| compound | symmetry | system | functional | average electron effective mass [m0] |
|---|---|---|---|---|
| Pb6SeTe5 | C2/m, monoclinic | -1.2% (100) biaxial strain | PBEsol | 0.13 |